Q: What does r²SCAN give for aluminum monoxycarbide (Al₂CO) (Pmc2₁)?
A: The crystallographic density D_x is 3.07 g/cm3, the signed distance to the hull of all other phases (positive above) is 74 meV/atom and the cohesion energy is 5.84 eV atom⁻¹.
As measured, Al2CO (wurtzite type, P63mc) has a density of 3.09 g/cm³ (X-ray density, x-ray diffraction).